First-principles data

HSE06@PBE run on Sb4Se3SI4 in Pm, #6 finished: theoretical E_gap = 1.93 eV